Simulation summary

| Crystal | Symmetry | System | Theory | Remark | Result |
|---|---|---|---|---|---|
| fluorosilicate glass (SiOF) with 7% F (modelled as Si36F8O68) | - | reaction Si-F + HF → Si-F + HF of one molecule with one Si-F bond, at one 1.58 Å bond picked as typical, with the attacked Si bonded to F at 1.58, O at 1.60, O at 1.60 and O at 1.61 Å, and the leaving F to 1 Si | PBE0-D3(BJ) on r²SCAN+rVV10 geometries | barely checked against measurements; the glass is a bond-switching model; probably about 0.2 eV too low, to judge by coupled cluster on molecules | E(TS) − E(free molecule) − E(empty glass) 1.32 eV; transition-state energy above the molecule's lowest state beside the bond 1.58 eV |
| RuF4* dissociation into RuF3* and F* on Al-terminated RuAl(100) with 4.7 preadsorbed I atoms per nm² | - | supercell area of 1.07 nm² | harmonic transition-state theory on RPBE//rev-vdW-DF2 | the layer rearranges into a higher form than its reference, and a lower one may exist | log₁₀ of the forward rate constant kf (s⁻¹) at 200 °C 5.0; log₁₀ of the forward rate constant kf (s⁻¹) at 300 °C 6.5; log₁₀ of the forward rate constant kf (s⁻¹) at 400 °C 7.5; base-10 logarithm of the per-site reverse rate constant in s⁻¹ at 300 °C and unit coverages -3.2 |
| an isolated pair of neutral Ar and Bi atoms | - | lowest electronic state found | scalar-relativistic r²SCAN | - | E_HOMO at R = 3.5 Å -5.36 eV; E_HOMO at R = 3.75 Å -5.45 eV |
| amorphous TiO2 with 4.1 OH per 100 Å² of surface | - | reaction [C4H9S]* + Ru(tmm)(CO)3 → [C4H9S]Ru(tmm)(CO)2* + CO (Ru(tmm)(CO)3 = tricarbonyl(trimethylenemethane)ruthenium) at a full inhibitor layer of butanethiol (bound by BuSH + OH* → C4H9S* + H2O; 2.7 per nm²), 1.46 nm² slab cell, gas phase at 10 Pa | transition-state theory on rev-vdW-DF2//r²SCAN+rVV10 | not checked against measurements; from a constrained structure, not a true saddle; one patch of a glass that a learned potential made; with estimated vibrations | common logarithm of the net per-site reaction rate in s⁻¹ at 150 °C, competition from other reactions ignored -10.9; common logarithm of the net per-site reaction rate in s⁻¹ at 250 °C, competition from other reactions ignored -9.0; common logarithm of the net per-site reaction rate in s⁻¹ at 350 °C, competition from other reactions ignored -7.7 |
| CoSi2 | Fm-3m | hydrogen atoms inserted at random interstitial positions, defect-to-lattice-site ratio 2.9:100 | PBEsol | - | r.m.s. atomic displacement √⟨u²⟩ relative to the lattice sites 0.05 Å; largest principal strain against the perfect crystal at equal volume (in any cell, uncertain by up to 2 points) 0.5 %; average interstitial–Si coordination number 4; average interstitial–Co coordination number 1 |
| gas-phase reaction AsMe2(OH) → AsMe2 + OH | - | - | PBE0-D3(BJ) | not checked against measurements | bond dissociation energy at 298 K (as an enthalpy) 341.5 kJ/mol; reaction entropy at 298 K and 1 bar 152 J/(mol K) |
| aqueous Si-O scission with HF2⁻ as the etching species (Si(OSiH3)2(OH)-OH cluster for SiO2) | - | associative attack at 1 molar etchant, with 3 more water molecules included explicitly | r²SCAN-D4/SMD//B3LYP-D4 | this method missed its lab check; the change with temperature is unreliable | log10(k_Eyring/s⁻¹) per bond at 80 °C with 1 mol/L etchant 4.5 |
| C on Te's site in free-standing monolayer GaTe | - | - | HSE06 | a lower bound, as the guest's own compounds aren't counted; not checked against measurements | formation energy of the neutral defect under Ga-rich conditions, with C from graphite 3.28 eV; formation energy of the neutral defect under Te-rich conditions, with C from graphite 4.21 eV |
| indium zinc oxide (amorphous, 1 In per 3 Zn) | - | O atom (bonded to 2 In and 2 Zn; 2.81 Å from the defect) at interstitial H (charge -1; as a hydroxyl; nearest metals Zn at 2.3 Å, Zn at 2.4 Å, In at 2.7 Å, Zn at 2.7 Å and Zn at 2.8 Å) | HSE06 on r²SCAN geometries | such values missed their lab check; a learned potential made the glass; it may ionize in a larger cell; metals trap two of the electrons, and in HSE06 such forms are almost never as stable as charge +1 | nuclear quadrupole coupling constant C_Q of ¹⁷O 2.04 MHz |
| CN + O⁺ dissociation channel of isolated NCO⁺ | - | parent molecule: the neutral radical of the isocyanato ligand | ωB97M-V//ωB97X-D3(BJ) | not checked against measurements; unsure, as CCSD(T) disagrees | reaction energy for dissociation at 0 K 8.28 eV |
| non-crystalline In–Ga–Zn oxide with [In]:[Ga]:[Zn] = 1:3:6 | - | O atom (bonded to 1 Ga and 3 Zn; 2.47 Å from the defect) at an O vacancy holding one H (charge -1; as H on metal; the missing O was bonded to 1 Ga and 3 Zn; nearest metals Zn at 1.4 Å, Zn at 1.4 Å, Zn at 1.6 Å, Zn at 3.4 Å and Zn at 3.4 Å) | HSE06 on r²SCAN geometries | such values missed their lab check; a learned potential made the glass; metals trap two of the electrons, and in HSE06 such forms are almost never as stable as charge +1; the sign means little, as η is near 1 | nuclear quadrupole coupling constant C_Q of ¹⁷O 4.01 MHz |
| a single Co adatom on Co(0001) with a quarter monolayer of C | - | - | r²SCAN+rVV10 | not checked against measurements; the added element's arrangement is assumed | Ed (hopping, easiest direction) 0.914 eV |
| formation of IrCl(CO)2 and SiH2ClOC(CH3)(CHC(CH3)(O)) from Ir(acac)(CO)2 and SiH2Cl2 via gas-phase ligand exchange | - | acac: acetylacetonate | ωB97X-D3(BJ) | - | length of the new iridium–chlorine bond in the first reaction product 2.23 Å; Mayer bond order of the new Ir-Cl bond in the first product 0.98; q_Hirshfeld(Ir) in product 1 0.11 e; length of the newly formed Si–O bond in the second product 1.72 Å; Mayer bond order (MBO) of the newly formed Si–O bond in the second product 1.38; q_Hirshfeld(Si) in product 2 0.35 e |
| indium gallium oxide (amorphous, 3 In per 1 Ga) | - | O atom (bonded to 3 In and 1 Ga; 3.77 Å from the defect) at interstitial H (charge -1; as a hydroxyl; nearest metals In at 2.6 Å, In at 2.8 Å, In at 2.8 Å, In at 2.9 Å and Ga at 3.0 Å) | LAK on r²SCAN geometries | such values missed their lab check; a learned potential made the glass; the structure isn't a minimum in HSE06; it may ionize in a larger cell; metals trap two of the electrons, and in HSE06 such forms are almost never as stable as charge +1; includes a lasting rearrangement of the glass | nuclear quadrupole coupling constant C_Q of ¹⁷O -2.66 MHz |
| NO(ads) on IrAl(110) with Al/Ir termination | - | - | r²SCAN+rVV10//rev-vdW-DF2 | the same calculation in rev-vdW-DF2 missed its lab check | adsorbate binding energy (negative = attractive) -2.02 eV; formation energy referenced to gas-phase NH3, H2O and H2 2.43 eV |
| Hf(NMe2)4 adsorbed on bare amorphous InGaZnO4 | - | coverage 0.86 × 10¹⁴ cm⁻², molecular state | ωB97M-V//r²SCAN+rVV10 | not checked against measurements; partly dissociated, with a bond stretched by over 18%; one small patch, and a learned potential made the glass | electronic adsorption energy ΔE_ads, exothermic negative -4.64 eV |
| alpha-quartz SiO2 | P3221 | F on O's site next to a vacancy of Si, charge -2, spin 1/2, about C1 symmetry, nucleus: Si with 4 O at 1.58 to 1.66 Å, 3.54 Å from the atom with the most spin | r²SCAN on HSE06 geometries | HSE06, which gave the structure, may spread the hole too far | N↑ − N↓ in the atom's Voronoi cell 0.013 electrons |
| gallium zinc oxide (amorphous, 2 Ga per 1 Zn) | - | O atom (neighbours Ga at 1.89 Å (which has 3 O), Ga at 1.92 Å (4 O), Ga at 1.92 Å (4 O); 2.55 Å from the defect) at an O vacancy (charge +1; the missing O was bonded to 2 Ga and 1 Zn; nearest metals Ga at 1.4 Å, Ga at 1.8 Å, Zn at 2.6 Å, Ga at 3.5 Å and Zn at 3.6 Å) | HSE06 on r²SCAN geometries | not checked against measurements; a learned potential made the glass; this form is never the stable one in HSE06 | contact hyperfine parameter for O-17 -47.8 MHz; ¹⁷O hyperfine tensor eigenvalue closest to zero -35.9 MHz; intermediate-magnitude principal value of the ¹⁷O hyperfine tensor -36.1 MHz; largest-magnitude principal value of the ¹⁷O hyperfine tensor -71.4 MHz |
| amorphous SiO2 between TiN(001) electrodes with 1.7 more O per nm² | - | N atom (bonded to 6 Ti at 2.01 to 2.13 Å; 3.0 Å from the defect's centre; 4.2 Å into the electrode from the electrode's outer plane) at an N vacancy (4.2 Å into the electrode from the electrode's outer plane) in a stack | r²SCAN ΔSCF | atoms' shifts narrowly missed their lab check; one small model of the interface | binding energy of the nitrogen 1s core level from the Fermi energy, calibrated using one experimental line 397.39 eV; N 1s core-level shift relative to the mean binding energy inside the defect-free electrode 0.17 eV |
| Al3Zr | I4/mmm | Ni_{Al}, Wyckoff position 4c (Al), D0_23 phase | r²SCAN + defect scattering theory | not checked against measurements; may not be converged with the cell's size | Tr(Δρ0)/(3c) (c → 0) 13.7 μΩ cm per at.%; dilute-limit defect resistivity per at.% for current along a 9.53 μΩ cm per at.%; dilute-limit defect resistivity per at.% for current along c 22.2 μΩ cm per at.% |
| hydroxyl-covered (0001) face of alpha-Al2O3 bearing 15.3 bridged OH groups per square nanometre | - | surface O atom (bonded to 2 Al, and to B of the adsorbate; 0.1 Å above the adsorbate-free surface's top heavy atom; one of 2 alike) beside the adsorbed product of the step O-H* + O-BCl2* → (O)2BCl* + HCl (earlier: BCl3 binds at O-H and loses Cl as HCl), areal coverage of 0.73 per square nanometer | r²SCAN on r²SCAN+rVV10 geometries | the product may have lower forms | ground-state q_Bader(O) -1.64 e; Bader atomic charge q(O) in the core-hole final state, hole charge counted -0.94 e; initial-state ΔBE(O 1s) range across like atoms (max − min) 0.10 eV |
| Si-terminated TaSi2(10-12) surface with one Si atom at 4.2 Å depth replaced by Ge | - | - | RPBE on rescaled rev-vdW-DF2 geometries | the same calculation in rev-vdW-DF2 missed its lab check on pure metals | formation energy of substitutional Ge on the Si site (referenced to the elemental solids) 0.54 eV |
| zircon-type HfSiO4 | - | H_{i}, q = +1 | r²SCAN | such values missed their lab check, which had only other elements; the frozen core may make Hf's shifts 10 to 20% too large | initial-state Hf 4f BE shift vs. pristine bulk (one atom, 2.5 Å from defect center) 0.48 eV; initial-state Hf 4f core-level binding-energy shift relative to the perfect crystal (single atom 2.9 Å from the defect center, lower value of the 2 inequivalent sites at that distance) 0.30 eV; Hf 4f BE shift vs. defect-free bulk in the initial-state approximation (single atom 2.9 Å from the defect centre, higher-valued of 2 environments at this distance) 0.47 eV |
| gas-phase dissociation Ir(thd) → Ir + thd | - | thd: 2,2,6,6-tetramethyl-3,5-heptanedionato | ωB97M-V//ωB97X-D3(BJ) | not checked against measurements; includes a large, rough spin-orbit shift | BDE(0 K) 3.20 eV |
| zinc-blende SiGe | - | W_{i}, ordered compound, not a random alloy, M_tot(q = +1) = 1 μB, M_tot(q = 0) = 0 μB | HSE06 | - | mass-weighted displacement ΔQ between charge states +1 and 0 1.61 amu^½ Å; peak atomic displacement for the +1/0 charge-state pair 0.09 Å |
| anatase (TiO2)_8 containing 1 substitutional Si at Ti positions | - | (001) film at -2% biaxial strain, space group P2, the ideal anatase cell's axes a ≤ b | LDA | the same calculation in r2SCAN+rVV10 missed its lab check; r2SCAN+rVV10 missed a lab check of how strain shifts anatase's soft mode | frequency of the a-polarised soft phonon 499 cm^-1; ω_soft (E ∥ b) 499 cm^-1; soft-mode wavenumber along c 373 cm^-1; fraction of the a-axis ionic permittivity due to the soft mode 0.10; soft-mode fraction of the ionic dielectric tensor component ε_ion,bb 0.10; soft-mode fraction of the ionic dielectric constant along c 0.64 |
| bixbyite-structure In2O3(111) fluorinated to 3.4 F per nm² | - | reaction In* + 3 F* + 3 H(Me2amd)(g) → In vacancy + In(Me2amd)3(g) + 3 HF(g) (Me2amd = N,N'-dimethylacetamidinate) at a top In atom (originally bonded to 3 O and 3 F), 1.78 nm² supercell | HSE06-D3(BJ)//r²SCAN+rVV10 | r2SCAN+rVV10 missed its lab check on which materials etch | energy of the overall reaction per atom removed 5.45 eV |
| bare NiSi(010), in the setting Pnma, whose b is the shortest axis | - | surface Si atom (bonded to 4 Ni and Si, and to F of the adsorbate; level with the adsorbate-free surface's top heavy atom) beside intact adsorbed WF6, coverage 0.89 per nm² | PBEsol ΔSCF on r²SCAN+rVV10 geometries | its lab check passed, but had no case like this; the thin slab distorts; the surface is metastable, as it has a lower form; partly dissociated, with a bond stretched by over 18%; at best metastable, as a reacted form is lower | binding energy Eb of the silicon 2p3/2 level with respect to the Fermi energy after calibration to one experimental line 100.31 eV; Si 2p3/2 relative binding energy (substrate line set to zero) 0.55 eV |
| 4-atom Sn cluster on bare β-Mo2N(001) | - | unreacted on the surface | PBEsol | the same calculation in r2SCAN+rVV10 missed its lab check | energy of the heaped or upright form less the flat-lying form 0.82 eV |
| diffusion of the Al self-interstitial along the Σ3 (112)[1-10] symmetric tilt grain boundary in L12 Al3Sc | - | - | RPBE | not checked against measurements | activation energy for migration along [1-10] 0.51 eV; activation energy for migration along [11-1] 0.82 eV; lowest-direction migration energy relative to bulk 0.46 eV; migration barrier in the easiest direction minus the bulk's, plus the segregation energy -1.46 eV |
| bare Ru(0001) slab | - | reaction Hf(NEtMe)4 → Hf(NEtMe)3* + NEtMe* (Hf(NEtMe)4 = tetrakis(ethylmethylamido)hafnium) at a full inhibitor layer of bis(dimethylamino)dimethylsilane (bound by SiMe2(NMe2)2 → SiC6H17N2* + ½ H2; 1.9 per nm²), 1.57 nm² slab cell, gas phase at 10 Pa | transition-state theory on rev-vdW-DF2//r²SCAN+rVV10 | not checked against measurements; an unconfirmed saddle; the inhibitors move aside, over an unknown barrier; with estimated vibrations | decadic logarithm of the rate coefficient in s⁻¹ for reaction out of the adsorbed state at 250 °C -20.8 |
| gaseous Al(NH2) | - | name: amidoaluminium | ωB97M-V//ωB97X-D3(BJ) | - | ground state multiplicity M 1 |